First-principles data

lead monoxide (I4/m) by DFT-r2SCAN → lowest Γ-point phonon frequency excluding acoustic modes (imaginary reported as negative) 25.78 cm-1, mean κ_lat (T = 300 K) 3.429 W m-1 K-1, κL,c(300 K) 9.100 W m-1 K-1, average lattice thermal conductivity of the isotopically pure crystal at 300 K 3.435 W m-1 K-1; vs experiment: PbO (phase not stated): thermal conductivity 2.8 W/(m K) (298 K), thermal conductivity 2.9 W/(m K) (polycrystal, 311 K)
LiHfPtAl (F-43m) by DFT-HSE06 → CBM effective mass 1.40 m0